Within r²SCAN+D3(BJ), Bi3SbTe4S2 [Pm] is found to have an average distance between Bi and its 6 nearest neighbours of 3.008 Å and an average distance between Sb and its 6 nearest neighbours of 2.977 Å.